Calculations on Nb2Si (I4/mcm) with r²SCAN yield a λ of 0.40, a relative contribution of the three lowest phonon branches to λ of 43 %, a superconducting T_c of 0.32 K, a T_c (anisotropic) of 0.41 K, a critical temperature T_c estimated with McMillan's equation of 0.37 K and a Tc (Allen-Dynes) of 0.37 K.
With r²SCAN, we obtain for Y2Mg2Ru (I4/mmm) a λ of 0.22, a relative contribution of the three lowest phonon branches to λ of 28 %, a superconducting T_c of 0.00 K, a T_c (anisotropic) of 0.00 K, an electronic heat capacity coefficient renormalised by electron-phonon coupling of 6.6 mJ/(K² mol of formula units) and a density of states at the Fermi level for both spins of 0.46 per eV per atom.